Simulation summary

Calculations on ordered In₀.₅Ga₀.₅AlS₂Se (space group Cm, No. 8) with HSE06+D3 yield a mean distance from In to its 6 nearest neighbours of 2.639 Å and a mean distance from Ga to its 6 nearest neighbours of 2.524 Å.

Calculations on ScIn3Ga4O12 (space group C2/m) with DFT-HSE06 yield a mean distance from In to its 6 nearest neighbours of 2.183 Å and a mean distance from Sc to its 6 nearest neighbours of 2.144 Å.

Calculations on Y<sub>2</sub>Sc<sub>4</sub>Al<sub>3</sub>InN<sub>10</sub> (space group C2/m) with DFT-r2SCAN yield a mean distance from In to its 6 nearest neighbours of 2.310 Å and a mean distance from Al to its 6 nearest neighbours of 2.157 Å.

With DFT-r2SCAN, we obtain for Ir<sub>4</sub>In<sub>3</sub>Sn<sub>3</sub> (space group P2/m) a mean distance from In to its 6 nearest neighbours of 2.809 Å.